First-principles data

AlN, neutral N vacancy in a sheet, 32-atom cell, N-rich by DFT-PBEsol → E_form 4.94 eV
B1 RbF, neutral Rb-site vacancy (VRb), supercell size: 32 atoms, chemical potential limit: Rb-rich by PET-OMat-S (machine-learned potential) → E_form 3.62 eV
TaS₂, neutral Ta-site vacancy (VTa) in a sheet, supercell size: 36 atoms, chemical potential limit: S-rich by DFT-PBEsol → E_form 2.94 eV
Al₄N₃P (No. 215), neutral N antisite on the P site (NP), 64-atom cell, μ_i = μ_i(pure element) by r²SCAN+D4 → E_form -3.63 eV
ordered AlP₀.₂₅As₀.₅Sb₀.₂₅ (No. 111), neutral As antisite on the Sb site (AsSb), 64-atom cell, μ_i = μ_i(pure element) by DFT-r2SCAN → E_form -1.02 eV
Pt (Fm-3m), neutral Pt vacancy, 27-atom cell, from the pure elements by DFT-PBE (remark: doubtful: it includes the strain energy of another functional's geometry) → E_form 0.27 eV; vs expt.: Pt (fcc, Fm-3m): vacancy formation energy = 1.31 eV (quenching)
zinc-blende AlAs, neutral Al antisite on the As site (AlAs), supercell size: 54 atoms, chemical potential limit: As-rich by DFT-PBE (remark: doubtful) → E_form 4.48 eV
tungstenite (WS₂) (No. 194), neutral W-site vacancy (VW), supercell size: 24 atoms, chemical potential limit: S-rich by rev-vdW-DF2 → E_form 3.31 eV
BaAg₂SnSe₄ (No. 23), neutral Ba-site vacancy (VBa), 32-atom cell, μ_i = μ_i(pure element) by DFT-PBE (remark: doubtful) → E_form 5.41 eV
Mo2SSe2Te (P3m1), neutral Se vacancy (site 1 of 2), 24-atom cell, from the pure elements by MACE-MPA-0+D3(BJ) (machine-learned potential) → E_form 2.94 eV
ordered Ta₀.₅Nb₀.₅P (No. 44), neutral Nb-site vacancy (VNb), 32-atom cell, μ_i = μ_i(pure element) by DFT-PBEsol → E_form 5.12 eV
In₂GaP₃ (No. 156), neutral Ga-site vacancy (VGa), in-plane biaxial strain of +0.5%, (0001) orientation (pseudocubic {111}), 24-atom simulation cell, elemental phases as reference by DFT-PBE (remark: doubtful: it includes the strain energy of another functional's geometry) → E_form 3.78 eV